Ni substituting for Mg in MgO (space group Fm-3m) (1 in 27) was studied in optPBE-vdW, where its net magnetic moment of the simulation cell (spin only) equals 2 μ_B and its highest spin moment of any atom equals 1.536 μ_B. The (100) surface of Pt2Pd2Ni5 (space group C2/m) (10.4 Å film) was studied in r2SCAN meta-GGA, where its net magnetic moment μ equals 0.61 μB per atom.